crystal  system  theory  remark  Fermi-level position of the +2/+1 charge-state crossover above the β-Ga2O3 VBM [eV]
oxygen vacancy (V_O) in the vicinity of the β-Ga2O3(-201)/amorphous SiO2 interface  1.2 Å into the β-Ga2O3 from interface 2, at a site bonded to 3 Ga + 1 Si  r2SCAN meta-GGA  one site in one model; a metastable level in HSE06; not converged with the cell's size; the same calculation in HSE06 missed its lab check  2.87